Mg$_3$AgBi (P2$_1$/m, #11); r²SCAN; ε$_2$^inter(0.5 eV): 52; ε$_2$^inter(0.75 eV): 41; ε$_2$^inter(1 eV): 31; ε$_2$^inter(1.25 eV): 30; ε$_2$^inter(1.5 eV): 26; ε$_2$^inter(2 eV): 23
Ca4MgZn (P4/mmm); r²SCAN; ε$_2$^inter(3 eV): 3.3; ε$_2$^inter(5 eV): 2.8
Mg$_9$InSn$_2$ (P4/mmm, #123); r²SCAN; ε$_2$^inter(3 eV): 11; ε$_2$^inter(5 eV): 1.6
Sc$_2$Zr$_3$Zn$_3$ (Immm, #71); r²SCAN; ε$_2$^inter(0.5 eV): 37; ε$_2$^inter(0.75 eV): 35; ε$_2$^inter(1 eV): 33; ε$_2$^inter(1.25 eV): 31; ε$_2$^inter(1.5 eV): 26; ε$_2$^inter(2 eV): 25
Mg$_3$Cu$_5$ (Cmmm, #65); r²SCAN; ε$_2$^inter(3 eV): 6.6; ε$_2$^inter(5 eV): 3.7
Nb$_3$In (Cmcm, #63); r²SCAN; ε$_2$^inter(0.5 eV): 70; ε$_2$^inter(0.75 eV): 56; ε$_2$^inter(1 eV): 47; ε$_2$^inter(1.25 eV): 40; ε$_2$^inter(1.5 eV): 38; ε$_2$^inter(2 eV): 25
Gd2MgTl (Fm-3m); r²SCAN; ε$_2$^inter(3 eV): 12; ε$_2$^inter(5 eV): 5.2
BaAu$_2$Zn$_6$ (P4/mmm, #123); r²SCAN; ε$_2$^inter(0.5 eV): 79; ε$_2$^inter(0.75 eV): 42; ε$_2$^inter(1 eV): 34; ε$_2$^inter(1.25 eV): 31; ε$_2$^inter(1.5 eV): 37; ε$_2$^inter(2 eV): 21